Simulation summary

## SiGe in Cm
GFN1-xTB (tight binding) results
volume: 23.1 Å³ per atom

## LaLuAl2O6 in P-3m1, +1.5% (11-20) biaxial strain
DFT-r2SCAN results
volume: 12.5 Å³ per atom

## YAlS3 in P63/mmc, under 2.5 GPa
PET-OMat-S (machine-learned potential) results
volume: 21.5 Å³ per atom

## Na2CaSnO4 in C2/m, -1.6% (010) biaxial strain
DFT-PBEsol results
volume: 12.4 Å³ per atom